Simulation summary

formula, case, method, remark, average P nearest-neighbor distance [Å], off-site displacement of the phosphorus atom [Å], mean undoped-host bond length at the substitution site [Å]
ZnTe (space group F-43m) doped with 2.8×10²⁰ cm⁻³ P occupying 1.56% of the Te sublattice, "ordered array of neutral impurities with -43m local symmetry, at the pure host's r2SCAN+rVV10 lattice parameters", r2SCAN meta-GGA, not checked against measurements, 2.317, 0.00, 2.633